DFT results

an adatom of Te on free-standing monolayer 2H-WSe2 | r2SCAN+rVV10 | stable charge state at midgap Fermi level: 0.00 e
Y_W–H_ad complex in free-standing monolayer 2H-WS₂ | dielectric-dependent range-separated hybrid r2SCAN | stable charge state at midgap Fermi level: -1 e | stable charge state, max.: 1 e | most negative stable charge state: -2 e